Al3Zr in I4/mmm, free-standing 2 nm thick (101) film, D023 structure, 41 atomic layers, both faces Al-terminated and cut 0.49 Å above the next Al layer, 300 K, current along [1-1-1]
functional: RPBE on rescaled r2SCAN geometries
remark: not checked against measurements
ballistic Landauer conductance per width: 5.77 G₀/nm
Sharvin conductance per unit area: 0.221 ×10¹⁵ S/m²
specific ballistic conductance (G/A) divided by its bulk value: 0.726
conductivity relative to bulk at the same constant relaxation time: 0.304